At the rev-vdW-DF2//r2SCAN+rVV10 level, adsorbed AlCl3 on bare amorphous Al2O3 (coverage 0.90 per nm², intact) (remark: not checked against measurements; partly dissociated, with a bond stretched by over 18%; one small patch, and a learned potential made the glass; counts from the monomer, though the vapour can be largely dimers; a bond of the surface opens) shows an adsorption energy (negative if bound) of -3.30 eV.
At the rev-vdW-DF2 level, the HF adsorbate on a Ni/Si-terminated NiSi(010) slab (bulk axes b < a < c) (remark: this method missed its lab check) shows an adsorption energy (negative if bound) of -0.21 eV.
According to rev-vdW-DF2, AlH3 on Ru(0001) (remark: this method missed its lab check) has an adsorption energy (negative if bound) of -3.70 eV and a formation energy (against Al(s) and H2(g)) of -2.32 eV.
At the optB88-vdW//rev-vdW-DF2 level, SiBrI3 adsorbed on Si-terminated NbSi2(10-12) (remark: the same calculation in rev-vdW-DF2 missed its lab check) shows an adsorption energy (negative if bound) of -0.93 eV and a formation energy (against HBr(g), SiH4(g), HI(g) and H2(g)) of -3.75 eV.